ordered Mg0.75Zn0.25S0.5Se0.5 (I4/mmm) (+2.25% uniaxial strain along [100], other dimensions held) was studied in PBEsol, where its calculated smallest direct gap equals 1.052 eV. Within r2SCAN+rVV10, HgNb2 (P63/mmc) (on the lattice of MgNb2) is found to have a density of states within about 0.2 eV of the Fermi level of 0.510 states/eV per atom.